First-principles data

| Crystal | Symmetry | Theory | ΔE_f [eV per atom] |
|---|---|---|---|
| Pa2AsP | R-3m, #166 | DFT (r2SCAN) | -1.34 |